First-principles data

gas-phase reaction [MgPh2]2 → 2 MgPh2; PBE0-D3(BJ) (remark: not checked against measurements); dissociation enthalpy at 298 K: 149.9 kJ/mol; reaction entropy at 298 K and 1 bar: 188 J/(mol K)